Simulation summary

| formula | case | theory | remark | result |
|---|---|---|---|---|
| amorphous oxide with a metal composition of In:Ga:Zn = 2:1:2 | Zn atom (bonded to 4 O; 2.53 Å from the defect) at interstitial H (charge -1; as a hydroxyl; nearest metals Zn at 2.5 Å, In at 2.8 Å, In at 3.0 Å, In at 3.1 Å and Zn at 3.2 Å) | r²SCAN | such values missed their lab check; a learned potential made the glass; metals trap two of the electrons, and in HSE06 such forms are almost never as stable as charge +1 | nuclear quadrupole coupling constant C_Q of ⁶⁷Zn -22.0 MHz; electric field gradient asymmetry parameter 0.76 |
| amorphous oxide with a metal composition of In:Ga:Zn = 2:1:3 | Zn atom (bonded to 5 O; 3.39 Å from the defect) at an O vacancy holding one H (charge +1; as H on metal; the missing O was bonded to 2 In and 1 Ga; nearest metals In at 2.1 Å, In at 2.3 Å, Ga at 2.7 Å, Zn at 3.0 Å and Ga at 3.2 Å) | r²SCAN | such values missed their lab check; a learned potential made the glass; includes a lasting rearrangement of the glass | nuclear quadrupole coupling constant C_Q of ⁶⁷Zn 10.9 MHz; electric field gradient asymmetry parameter 0.70 |
| amorphous In-Zn-O with In:Zn = 5:1 | Zn atom (bonded to 4 O at 1.89 to 2.02 Å), non-defective cell, melt-quench realization 5 | HSE06 on r2SCAN geometries | such values missed their lab check; a learned potential made the glass | nuclear quadrupole coupling constant C_Q of ⁶⁷Zn -24.3 MHz |
| amorphous Ga-Zn-O with Ga:Zn = 1:5 | Zn atom (bonded to 4 O; 3.28 Å from the defect) at an O vacancy with one H 2.3 Å away (charge -1; as H on metal; the missing O was bonded to 2 Ga and 1 Zn; the metals nearest to the vacant site are Ga at 1.6 Å, Ga at 1.8 Å, Zn at 2.5 Å, Zn at 2.9 Å and Zn at 3.3 Å) | LAK on r2SCAN geometries | such values missed their lab check; a learned potential made the glass; metals trap two of the electrons, and in HSE06 such forms are almost never as stable as charge +1 | nuclear quadrupole coupling constant C_Q of ⁶⁷Zn 24.2 MHz |
| amorphous oxide with a metal composition of In:Ga:Zn = 5:1:3 | Zn atom (bonded to 4 O at 1.97 to 2.04 Å), non-defective cell, melt-quench realization 5 | HSE06 on r2SCAN geometries | such values missed their lab check; a learned potential made the glass; the sign means little, as η is near 1 | nuclear quadrupole coupling constant C_Q of ⁶⁷Zn 10.0 MHz |
| amorphous In-Zn-O with In:Zn = 1:2 | Zn atom (bonded to 4 O; 3.49 Å from the defect) at interstitial H (charge -1; as H on metal; nearest metals Zn at 1.7 Å, Zn at 1.7 Å, Zn at 2.6 Å, Zn at 2.7 Å and Zn at 2.9 Å) | LAK on r2SCAN geometries | such values missed their lab check; a learned potential made the glass; usually not the lowest form at this charge; includes a lasting rearrangement of the glass | nuclear quadrupole coupling constant C_Q of ⁶⁷Zn 21.7 MHz |
| amorphous In-Zn-O with In:Zn = 1:3 | Zn atom (bonded to 4 O at 1.90 to 2.03 Å) (the highest in coupling of 4 such), non-defective cell, melt-quench realization 5 | HSE06 on r2SCAN geometries | such values missed their lab check; a learned potential made the glass | nuclear quadrupole coupling constant C_Q of ⁶⁷Zn 34.0 MHz |
| amorphous oxide with a metal composition of In:Ga:Zn = 5:1:6 | Zn atom (bonded to 5 O; 3.20 Å from the defect) at an O vacancy with one H 2.7 Å away (charge -1; as H on metal; the missing O was bonded to 2 In and 2 Zn; the metals nearest to the vacant site are In at 1.7 Å, Zn at 1.9 Å, In at 2.0 Å, Zn at 2.7 Å and Ga at 3.6 Å) | r²SCAN | such values missed their lab check; a learned potential made the glass; it may ionize in a larger cell; metals trap two of the electrons, and in HSE06 such forms are almost never as stable as charge +1 | nuclear quadrupole coupling constant C_Q of ⁶⁷Zn 14.6 MHz; electric field gradient asymmetry parameter 0.24 |
| amorphous oxide with a metal composition of In:Ga:Zn = 1:3:6 | Zn atom (bonded to 3 O; 3.12 Å from the defect) at interstitial H (charge +1; as a hydroxyl; nearest metals Ga at 2.5 Å, Zn at 2.6 Å, In at 3.0 Å, Zn at 3.0 Å and Zn at 3.1 Å) | HSE06 on r2SCAN geometries | such values missed their lab check; a learned potential made the glass | nuclear quadrupole coupling constant C_Q of ⁶⁷Zn 60.9 MHz |
| amorphous oxide with a metal composition of In:Ga:Zn = 3:2:1 | Zn atom (bonded to 4 O at 1.94 to 2.12 Å), non-defective cell, melt-quench realization 3 | r²SCAN | such values missed their lab check; a learned potential made the glass; the sign means little, as η is near 1 | nuclear quadrupole coupling constant C_Q of ⁶⁷Zn -24.2 MHz; electric field gradient asymmetry parameter 0.95 |
| amorphous In-Zn oxide (In:Zn = 1:5) | Zn atom (bonded to 4 O; 2.39 Å from the defect) at two interstitial H from a split H2 (charge 0; as one H on metal and a hydroxyl; the metals nearest to either H are Zn at 1.6 Å, Zn at 2.4 Å, Zn at 2.5 Å, In at 2.6 Å and In at 2.7 Å) | HSE06 on r2SCAN geometries | such values missed their lab check; a learned potential made the glass; includes a lasting rearrangement of the glass | nuclear quadrupole coupling constant C_Q of ⁶⁷Zn 17.8 MHz |
| amorphous oxide with a metal composition of In:Ga:Zn = 1:3:2 | Zn atom (bonded to 5 O; 3.65 Å from the defect) at an O vacancy (charge +2; the missing O was bonded to 1 In and 2 Ga; nearest metals Ga at 2.4 Å, In at 2.5 Å, Ga at 2.5 Å, Zn at 2.9 Å and Zn at 3.3 Å) | HSE06 on r2SCAN geometries | such values missed their lab check; a learned potential made the glass | nuclear quadrupole coupling constant C_Q of ⁶⁷Zn 14.2 MHz |
| amorphous Ga-Zn-O with Ga:Zn = 1:2 | Zn atom (bonded to 4 O at 1.91 to 2.16 Å), non-defective cell, melt-quench realization 4 | r²SCAN | such values missed their lab check; a learned potential made the glass | nuclear quadrupole coupling constant C_Q of ⁶⁷Zn -25.0 MHz; electric field gradient asymmetry parameter 0.78 |
| amorphous Ga-Zn-O with Ga:Zn = 5:1 | Zn atom (neighbours O at 1.98, 2.02, 2.16 and 2.18 Å; H at 1.68 Å; nearest metal Ga at 2.75 Å; 1.68 Å from the defect) at interstitial H (charge -1; as H on metal; nearest metals Zn at 1.7 Å, Ga at 1.7 Å, Zn at 2.8 Å, Ga at 3.1 Å and Ga at 3.1 Å) | HSE06 on r2SCAN geometries | such values missed their lab check; a learned potential made the glass; usually not the lowest form at this charge | nuclear quadrupole coupling constant C_Q of ⁶⁷Zn 20.3 MHz; electric field gradient asymmetry parameter 0.34 |
| amorphous Ga-Zn-O with Ga:Zn = 2:1 | Zn atom (bonded to 3 O; to 4 O without the defect; 3.69 Å from the defect) at an O vacancy holding one H (charge -1; as H on metal; the missing O was bonded to 2 Ga and 1 Zn; nearest metals Zn at 1.8 Å, Ga at 1.8 Å, Ga at 2.4 Å, Ga at 3.0 Å and Ga at 3.2 Å) | r²SCAN | such values missed their lab check; a learned potential made the glass; it may ionize in a larger cell; metals trap two of the electrons | nuclear quadrupole coupling constant C_Q of ⁶⁷Zn 36.4 MHz; electric field gradient asymmetry parameter 0.54 |
| amorphous oxide with a metal composition of In:Ga:Zn = 1:1:4 | Zn atom (bonded to 4 O at 1.90 to 2.06 Å), non-defective cell, melt-quench realization 5 | r²SCAN | such values missed their lab check; a learned potential made the glass | nuclear quadrupole coupling constant C_Q of ⁶⁷Zn -20.5 MHz; electric field gradient asymmetry parameter 0.44 |
| amorphous oxide with a metal composition of In:Ga:Zn = 3:1:1 | Zn atom (bonded to 3 O; 3.65 Å from the defect) at an O vacancy holding one H (charge -1; as H on metal; the missing O was bonded to 2 In and 2 Zn; nearest metals Zn at 1.8 Å, Zn at 1.9 Å, In at 2.1 Å, In at 2.6 Å and Zn at 3.7 Å) | LAK on r2SCAN geometries | such values missed their lab check; a learned potential made the glass; it may ionize in a larger cell; metals trap two of the electrons, and in HSE06 such forms are almost never as stable as charge +1 | nuclear quadrupole coupling constant C_Q of ⁶⁷Zn 17.9 MHz |
| amorphous In-Zn-O with In:Zn = 1:1 | Zn atom (bonded to 4 O; 3.70 Å from the defect) at interstitial H (charge -1; as H on metal; nearest metals Zn at 1.6 Å, Zn at 1.7 Å, In at 3.3 Å, Zn at 3.5 Å and In at 3.6 Å) | r²SCAN | such values missed their lab check; a learned potential made the glass; usually not the lowest form at this charge | nuclear quadrupole coupling constant C_Q of ⁶⁷Zn -25.1 MHz; electric field gradient asymmetry parameter 0.16 |
| amorphous Ga-Zn-O with Ga:Zn = 1:1 | Zn atom (bonded to 3 O at 1.86 to 2.09 Å), non-defective cell, melt-quench realization 6 | HSE06 on r2SCAN geometries | such values missed their lab check; a learned potential made the glass | nuclear quadrupole coupling constant C_Q of ⁶⁷Zn 47.1 MHz |
| amorphous oxide with a metal composition of In:Ga:Zn = 1:4:1 | Zn atom (bonded to 4 O; 3.92 Å from the defect) at interstitial H (charge -1; as a hydroxyl; nearest metals Ga at 2.3 Å, Ga at 2.5 Å, Ga at 2.5 Å, Ga at 2.9 Å and In at 3.3 Å) | HSE06 on r2SCAN geometries | such values missed their lab check; a learned potential made the glass; metals trap two of the electrons, and in HSE06 such forms are almost never as stable as charge +1; includes a lasting rearrangement of the glass | nuclear quadrupole coupling constant C_Q of ⁶⁷Zn -15.8 MHz |
| amorphous In-Zn oxide (In:Zn = 2:1) | Zn atom (bonded to 4 O; 3.98 Å from the defect) at interstitial H (charge +1; as a hydroxyl; nearest metals In at 2.6 Å, In at 2.7 Å, In at 3.0 Å, In at 3.1 Å and In at 3.1 Å) | LAK on r2SCAN geometries | such values missed their lab check; a learned potential made the glass; includes a lasting rearrangement of the glass | nuclear quadrupole coupling constant C_Q of ⁶⁷Zn 16.1 MHz |
| amorphous oxide with a metal composition of In:Ga:Zn = 1:2:1 | Zn atom (with a share of the trapped electrons; neighbours O at 1.94, 1.97 and 2.00 Å; nearest metal Ga at 2.51 Å; 1.54 Å from the defect) at an O vacancy (charge 0; the missing O was bonded to 2 In and 1 Ga; nearest metals Zn at 1.5 Å, Ga at 1.8 Å, In at 2.2 Å, In at 2.4 Å and In at 3.7 Å) | r²SCAN | such values missed their lab check; a learned potential made the glass | nuclear quadrupole coupling constant C_Q of ⁶⁷Zn 12.1 MHz; electric field gradient asymmetry parameter 0.66 |